Calculated properties

We ran HSE on an Os-for-Ga substitution (Os_Ga) in indium gallium zinc oxide (InGaZnO4) (P2/m, no. 10) (Ga and Zn ordered in rows, charge 0, spin 3/2, about Cs symmetry, nucleus: Ga with 5 O at 1.92 to 2.00 Å, 3.19 Å from the atom with the most spin) (remark: the isotropic part lacks core polarization) and found that its smallest-magnitude principal value of the ⁶⁹Ga hyperfine tensor is -17.0 MHz, its middle principal value of A(⁶⁹Ga) by magnitude is -17.9 MHz and its gallium-69 hyperfine parameter along the principal axis of strongest coupling is -18.0 MHz.

We ran HSE on Cl on O's site next to Mg on Ga's site in beta-Ga2O3 (C2/m) (charge +1, spin 1/2, on the O site with 3 Ga at a mean 1.91 Å and the Ga site with 6 O at a mean 2.00 Å, about C1 symmetry, nucleus: Ga with 6 O at 1.93 to 2.09 Å, 2.09 Å from the atom with the most spin) (remark: the isotropic part lacks core polarization) and found that its smallest-magnitude principal value of the ⁶⁹Ga hyperfine tensor is -40.7 MHz, its middle principal value of A(⁶⁹Ga) by magnitude is -41.4 MHz and its gallium-69 hyperfine parameter along the principal axis of strongest coupling is -42.2 MHz.

When Se on As's site next to interstitial H in zinc-blende GaAs (F-43m) (charge +1, spin 1/2, about C3v symmetry, nucleus: Ga with 4 As at 2.44 to 2.45 Å, 6.82 Å from the atom with the most spin, mean of 3 alike) is calculated with HSE (remark: this charge is never the stable one; the isotropic part lacks core polarization), the smallest-magnitude principal value of the ⁶⁹Ga hyperfine tensor is 30.1 MHz, the middle principal value of A(⁶⁹Ga) by magnitude is 31.0 MHz and the gallium-69 hyperfine parameter along the principal axis of strongest coupling is 39.7 MHz.

When a pair made of a Mg-for-Ga substitution and a Zn-for-Ga substitution (Mg_Ga–Zn_Ga) in gallium nitride (GaN) (charge -1, spin 1/2, about C1 symmetry, nucleus: Ga with 4 N at 1.94 to 1.96 Å, 4.86 Å from the atom with the most spin) is calculated with HSE (remark: the isotropic part lacks core polarization), the smallest-magnitude principal value of the ⁶⁹Ga hyperfine tensor is -9.40 MHz, the middle principal value of A(⁶⁹Ga) by magnitude is -20.3 MHz and the gallium-69 hyperfine parameter along the principal axis of strongest coupling is -21.3 MHz.

When a pair made of a Ga-for-Si substitution and a S-for-O substitution (Ga_Si–S_O) in alpha-quartz SiO2 (P3_221, no. 154) (charge 0, spin 1/2, about C1 symmetry, nucleus: Ga with 3 O at 1.76 to 1.79 Å and 1 S at 2.34 Å, part of the defect, 2.34 Å from the atom with the most spin) is calculated with HSE (remark: the isotropic part lacks core polarization), the smallest-magnitude principal value of the ⁶⁹Ga hyperfine tensor is -38.3 MHz, the middle principal value of A(⁶⁹Ga) by magnitude is -39.0 MHz and the gallium-69 hyperfine parameter along the principal axis of strongest coupling is -44.4 MHz.

We ran HSE on Te on P's site next to a vacancy of P in zinc-blende GaP (F-43m) (charge +1, spin 1/2, about C1 symmetry, nucleus: Ga with 2 P at 2.41 to 2.43 Å, 1 Ga at 2.70 Å and 1 Te at 2.89 Å, 3.46 Å from the atom with the most spin) (remark: this charge is never the stable one; the isotropic part lacks core polarization) and found that its smallest-magnitude principal value of the ⁶⁹Ga hyperfine tensor is 144 MHz, its middle principal value of A(⁶⁹Ga) by magnitude is 156 MHz and its gallium-69 hyperfine parameter along the principal axis of strongest coupling is 205 MHz.